We ran r2SCAN+U on Mn2SiO5 [Pnnm, orthorhombic] and found that its density is 3.72 g/cm^3.